Crystal & Space group & System & Functional & Remark & Result & lab value \\
\hline
indium(III) phosphide & - & missing phosphorus atom (V$_{\mathrm{P}}$), minimum-energy configuration at every charge state & hybrid DFT (HSE06) & - & transition level above valence band (+3/+1) 0.26 eV; pressure coefficient of the transition level's height above the valence band (+3/+1) -114 meV/GPa; pressure coefficient of the transition level's depth below the conduction band (+3/+1) 203 meV/GPa & - \\
tetragonal zirconium dioxide & - & manganese on the zirconium site (Mn$_{\mathrm{Zr}}$) & hybrid DFT (HSE06) & less sure for a partly filled d or f shell; a charge may not be stable; the host's gap may be too narrow; this method missed its lab check & transition level above valence band (+3/+2) 0.15 eV; transition level below conduction band (+3/+2) 5.59 eV & - \\
vanadium on Hf's site in free-standing monolayer 1T-HfS2 & - & - & r2SCAN+rVV10 & such values missed their lab check & transition level above valence band (0/-1) 0.64 eV; transition level below conduction band (0/-1) 0.99 eV; transition level relative to the vacuum level (0/-1) -6.07 eV; transition level above valence band (-1/-2) 1.80 eV; transition level below conduction band (-1/-2) -0.17 eV; transition level relative to the vacuum level (-1/-2) -4.91 eV & - \\
a vacancy of Si in free-standing monolayer MoSi2N4 & - & - & dielectric-dependent range-separated hybrid r2SCAN & an unsure charge correction; such values missed their lab check & transition level above valence band (-1/-2) 1.54 eV; transition level below conduction band (-1/-2) 1.31 eV; transition level relative to the vacuum level (-1/-2) -4.49 eV & - \\
4H-silicon carbide & P6$_3$mc, #186 & vanadium on the silicon site, lattice site of multiplicity 2 and Wyckoff letter a, bonded to 4 C, bond lengths averaging 1.88 Å & hybrid DFT (HSE06) & less sure for a partly filled d or f shell; the host's gap may be too narrow; this method missed its lab check & transition level above valence band (+1/0) 1.07 eV; transition level below conduction band (+1/0) 2.07 eV; transition level above valence band (0/-1) 1.95 eV; transition level below conduction band (0/-1) 1.19 eV & - \\
cuprite cuprous oxide & - & B-on-Cu substitution & r2SCAN with HSE06 band edges & spin-orbit coupling matters here, and is left out; the carriers probably lie mostly on the host's atoms & transition level above valence band (+2/+1) 0.39 eV; transition level below conduction band (+2/+1) 1.64 eV; transition level above valence band (+1/0) 0.95 eV; transition level below conduction band (+1/0) 1.08 eV & - \\
substitutional Re on the Mo site next to Te vacancy in freestanding 2H-MoTe$_2$ monolayer & - & - & dielectric-dependent range-separated hybrid r2SCAN & such values missed their lab check & transition level above valence band (+1/0) 0.55 eV; transition level below conduction band (+1/0) 1.35 eV; transition level relative to the vacuum level (+1/0) -4.85 eV; transition level above valence band (0/-1) 1.36 eV; transition level below conduction band (0/-1) 0.55 eV; transition level relative to the vacuum level (0/-1) -4.04 eV & - \\
silicon & - & selenium on a lattice site (Se$_{\mathrm{Si}}$) & DD-RSH-CAM & - & transition level above valence band (+2/+1) 0.44 eV; transition level below conduction band (+2/+1) 0.65 eV; transition level above valence band (+1/0) 0.79 eV; transition level below conduction band (+1/0) 0.30 eV & Si (Fd-3m): defect level below the conduction band = 0.59 eV (for Se, double donor, singly ionized (+/2+), isolated substitutional), defect level below the conduction band = 0.5932 eV (for Se, double donor, ++/+, substitutional, 1s(A1)), defect level below the conduction band = 300 meV (for Se, donor, thermal ionisation energy), defect level below the conduction band = 0.3 eV (for Se, donor, neutral substitutional Se (B-center), DLTS) \\
one N atom replacing one O atom in amorphous In-Ga-Zn oxide (In:Ga:Zn atomic ratio 1:2:1) & - & original local environment of the O site: 1 Ga at 1.88 Å, 2 Zn at 2.03 and 2.12 Å, 1 In at 2.32 Å & DFT (r2SCAN) & a learned potential made the glass; not checked against measurements, and a related check on crystals missed; one site in one model & transition level above valence band (+1/-1) 0.35 eV & - \\
Se on Mo's site in free-standing monolayer MoSSe (Janus 2H) & - & - & hybrid DFT (HSE06) & such values missed their lab check & transition level above valence band (+1/0) 0.31 eV; transition level below conduction band (+1/0) 1.79 eV; transition level relative to the vacuum level (+1/0) -5.75 eV; transition level above valence band (0/-1) 1.37 eV; transition level below conduction band (0/-1) 0.73 eV; transition level relative to the vacuum level (0/-1) -4.69 eV & - \\
cubic boron nitride & - & cobalt on the boron site (Co$_{\mathrm{B}}$), minimum-energy configuration at every charge state & DFT (r2SCAN) & the spin is unsure; not checked against measurements & transition level above valence band (0/-1) 1.94 eV; pressure coefficient of the transition level's height above the valence band (0/-1) 8 meV/GPa; pressure coefficient of the transition level's depth below the conduction band (0/-1) -4 meV/GPa & - \\
Si2CN4 & Aea2 & interstitial As & r2SCAN with HSE06 band edges & a lower state may be missing; the carriers may be the host's own; a charge may not be stable; the host's gap may be too narrow & transition level above valence band (-1/-2) 4.36 eV; transition level below conduction band (-1/-2) 1.41 eV & - \\
wurtzite AlN & P63mc & Se on N's site, in its lowest form at each charge & DD-r2SCAN & not checked against measurements & transition level above valence band (+1/0) 5.74 eV; pressure coefficient of the transition level's height above the valence band (+1/0) 14 meV/GPa; pressure coefficient of the transition level's depth below the conduction band (+1/0) 30 meV/GPa & - \\
vanadium on W's site beside O on Se's site in free-standing monolayer 2H-WSe2 & - & - & r2SCAN+rVV10 & such values missed their lab check & transition level above valence band (0/-1) 0.57 eV; transition level below conduction band (0/-1) 1.13 eV; transition level relative to the vacuum level (0/-1) -4.78 eV & - \\
cubic diamond (carbon) & - & sulfur on a lattice site (S$_{\mathrm{C}}$) & DD-RSH-CAM & - & transition level above valence band (+2/+1) 2.73 eV; transition level below conduction band (+2/+1) 2.82 eV; transition level above valence band (+1/0) 3.79 eV; transition level below conduction band (+1/0) 1.77 eV; transition level above valence band (0/-1) 5.26 eV; transition level below conduction band (0/-1) 0.30 eV & - \\
gallium(III) nitride & - & strontium on the gallium site (Sr$_{\mathrm{Ga}}$), total magnetic moment 2 μB for q = +1 and 1 μB for q = 0 & DFT (r2SCAN) & one charge would lose its carrier to a band; this method missed its lab check & transition level above valence band (+1/0) -0.09 eV; transition level below conduction band (+1/0) 2.46 eV & - \\
B-tantala & - & phosphorus on the oxygen site (P$_{\mathrm{O}}$), 8f Wyckoff site, 2 Ta neighbours, mean distance 1.92 Å & DD-RSH-CAM & an unsure finite-size correction; this method missed its lab check & transition level above valence band (+7/+5) 3.37 eV; transition level below conduction band (+7/+5) 2.28 eV & - \\
ferroelectric orthorhombic hafnia & - & carbon on the hafnium site (C$_{\mathrm{Hf}}$) & hybrid DFT (HSE06) & a charge may not be stable; the carriers may be the host's own; the host's gap may be too narrow & transition level above valence band (+4/+3) 0.66 eV; transition level below conduction band (+4/+3) 5.41 eV; transition level above valence band (+3/+2) 0.66 eV; transition level below conduction band (+3/+2) 5.41 eV & - \\
sinoite (disilicon dinitride oxide) & - & copper in an interstitial position (Cu$_{\mathrm{i}}$) & r2SCAN with HSE06 band edges & a lower state may be missing; less sure for a partly filled d or f shell; the carriers may be the host's own; an unsure finite-size correction; a charge may not be stable; the host's gap may be too narrow & transition level above valence band (+2/+1) 0.32 eV; transition level below conduction band (+2/+1) 6.30 eV & - \\
fluorite calcium fluoride & - & phosphorus on the fluorine site (P$_{\mathrm{F}}$) & r2SCAN with HSE06 band edges & the host's gap may be too narrow & transition level above valence band (-1/-2) 7.18 eV; transition level below conduction band (-1/-2) 2.26 eV & - \\
interstitial Al in amorphous HfO$_2$ & - & ground-state site in each structural model, averaged over models & r2SCAN+rVV10 on r2SCAN geometries & not checked against measurements; a learned potential made the glass; charge or spin leaves the guest in some cells; a charge between them is left out, as it didn't stay on the guest & transition level above valence band (+3/+1) 3.32 eV & - \\
β-silicon nitride & - & bismuth on the silicon site (Bi$_{\mathrm{Si}}$) & DD-RSH-CAM & spin-orbit coupling matters here, and is left out; this method missed its lab check & transition level above valence band (+1/-1) 2.78 eV; transition level below conduction band (+1/-1) 4.10 eV; transition level above valence band (-1/-2) 5.58 eV; transition level below conduction band (-1/-2) 1.30 eV; transition level above valence band (-2/-3) 5.85 eV; transition level below conduction band (-2/-3) 1.04 eV & - \\
Pt monovacancy in a freestanding 1T-phase PtSe$_2$ monolayer & - & - & r2SCAN+rVV10 & an unsure charge correction; such values missed their lab check & transition level above valence band (-1/-2) 2.15 eV; transition level below conduction band (-1/-2) -0.58 eV; transition level relative to the vacuum level (-1/-2) -3.80 eV & - \\
ordered Ge$_{0.25}$Si$_{0.75}$ & P$\bar{4}$m2, #115 & iridium on the silicon site (Ir$_{\mathrm{Si}}$), chemically ordered alloy, 1c position with a first shell of 4 Si at a mean radius of 2.36 Å & r2SCAN with HSE06 band edges & spin-orbit coupling matters here, and is left out; less sure for a partly filled d or f shell; this method missed its lab check & transition level above valence band (+1/0) 0.52 eV; transition level below conduction band (+1/0) 0.41 eV & - \\
monoclinic gallium(III) oxide & - & silicon on the gallium site (Si$_{\mathrm{Ga}}$), 4i lattice site, nearest-neighbour shell of 4 O atoms, mean separation 1.85 Å & DD-RSH-CAM + a hydrogenic model with r2SCAN's band mass & the host's gap may be too wide; this method missed its lab check & transition level above valence band (+1/0) 5.71 eV; transition level below conduction band (+1/0) 0.03 eV & Ga2O3 (β, C2/m): defect level below the conduction band = 0.0285 eV (single crystal, for Si, donor, Si concentration 1.43e17 cm-3, temperature-dependent Hall effect), defect level below the conduction band = 30 meV (for Si, shallow donor, temperature-dependent Hall effect) \\
indium gallium zinc oxide & R3m, #160 & niobium on the zinc site (Nb$_{\mathrm{Zn}}$) & r2SCAN with HSE06 band edges + a polaron self-interaction correction & less sure for a partly filled d or f shell; an unsure finite-size correction; the host's gap may be too narrow & transition level above valence band (+3/+2) 2.59 eV; transition level below conduction band (+3/+2) 0.43 eV & - \\
interstitial Cu in amorphous In$_2$O$_3$ & - & ground-state site in each structural model, averaged over models & HSE06 on r2SCAN geometries & not checked against measurements; a learned potential made the glass; charge or spin leaves the guest in some cells; an electronic state is unsure; inside a band & transition level above valence band (+2/+1) 2.12 eV & - \\
sphalerite (zinc sulphide) & - & hydrogen–hydrogen defect pair (H$_{\mathrm{i}}$–H$_{\mathrm{i}}$), minimum-energy configuration at every charge state & DFT (r2SCAN) & the pair may not be bound; not checked against measurements & transition level above valence band (+2/0) 0.20 eV; pressure coefficient of the transition level's height above the valence band (+2/0) -68 meV/GPa; pressure coefficient of the transition level's depth below the conduction band (+2/0) 126 meV/GPa & - \\
zinc-blende Si$_{0.5}$Ge$_{0.5}$ & - & cobalt on the silicon site (Co$_{\mathrm{Si}}$), chemically ordered alloy, total spin moment of 1 μ_B in the 0 charge state and 2 μ_B in the -1 charge state & DD-r2SCAN & may be a broken-symmetry spin state & transition level above valence band (0/-1) 0.35 eV; transition level below conduction band (0/-1) 0.75 eV & - \\
magnesia & - & fluorine–fluorine defect pair (F$_{\mathrm{O}}$–F$_{\mathrm{O}}$), minimum-energy configuration at every charge state & DD-r2SCAN & the pair may not be bound; not checked against measurements & transition level above valence band (+2/0) 7.45 eV; pressure coefficient of the transition level's height above the valence band (+2/0) 32 meV/GPa; pressure coefficient of the transition level's depth below the conduction band (+2/0) 33 meV/GPa & - \\
interstitial O in non-crystalline Ga-Zn oxide of metal ratio Ga:Zn = 1:5 & - & site that forms a peroxide in charge state 0, with one O bonded to Zn at 1.93 and 1.95 Å and the other to Zn at 1.95 Å and Ga at 1.98 Å & DFT (r2SCAN) & a learned potential made the glass; not checked against measurements, and a related check on crystals missed; one site in one model & transition level above valence band (0/-2) 0.51 eV & - \\
InAl7N8 & Cm & Zr on Al's site, an ordered alloy, on the 4b site with 4 N neighbours at a mean 1.90 Å & DD-RSH-CAM & less sure for a partly filled d or f shell; this method missed its lab check & transition level above valence band (+1/0) 4.78 eV; transition level below conduction band (+1/0) 0.45 eV & - \\